Simulation summary

Compound & System & Method & Remark & Smallest bonded Ti–N distance [Å] & max. Ti-N bond distance [Å] & Ti(surface)-N(adsorbate) bond distance [Å] \\
\hline
bare TiN(100) & surface Ti atom (bonded to 5 N, and to N of the adsorbate; level with the adsorbate-free surface's top heavy atom; one of 2 alike) beside the adsorbed product of the step HfCp(NMe2)3 → Hf(C5H5)(NMe2)2* + NMe2*, coverage 0.86 per nm² & r2SCAN+rVV10 & the program warned about the relaxation's electronic state; the product may have lower forms & 2.07 & 2.20 & 2.28 \\